* GdIn2O4 (space group R-3m, no. 166): DFT-r2SCAN (remark: the magnetic order is undecided) magnetic moment per atom 0.0 Bohr magnetons per atom
* La2PdSiO6 (space group P2_1/c, no. 14): DFT-r2SCAN magnetic moment per atom 0.0 Bohr magnetons per atom